Q: What does HSE12s give for Pd6Pt2Ag (space group Immm)?
A: The volume is 15.2 Å³ per atom.

Q: What does GGA-PBEsol give for CoIr₃Sb₄Se₄ (space group R3, No. 146)?
A: The bulk modulus is 141 GPa.